Simulation summary

Compound; Space group; Case; Theory; Remark; A_iso(⁴³Ca) [MHz]; Anisotropic ⁴³Ca hyperfine constant b (A∥ = a + 2b) [MHz]
wurtzite AlN; P63mc; Ca on Al's site next to Ca on Al's site, charge -1, spin 1/2, about Cs symmetry, nucleus: Ca with 5 N at 2.17 to 2.81 Å, part of the defect, 2.27 Å from the atom with the most spin; r²SCAN on HSE06 geometries; the isotropic part lacks core polarization; 1.60; -2.14
alpha-alumina; R-3c; chlorine–calcium complex (Cl_O–Ca_Al), charge +2, spin 1, about C1 symmetry, nucleus: Ca with 7 O at 2.09 to 2.84 Å and 1 Cl at 2.50 Å, part of the defect, 4.04 Å from the atom with the most spin; DFT-HSE06; the isotropic part lacks core polarization; -11.6; -1.82
cubic yttrium oxide; Ia-3; hafnium–calcium complex (Hf_Y–Ca_Y), charge +1, spin 1/2, on the Y site with 6 O at a mean 2.28 Å and the Y site with 6 O at a mean 2.28 Å, about C1 symmetry, nucleus: Ca with 6 O at 2.34 to 2.51 Å, part of the defect, 2.51 Å from the atom with the most spin; DD-PBE0 on HSE06 geometries; the isotropic part lacks core polarization; 0.60; -0.56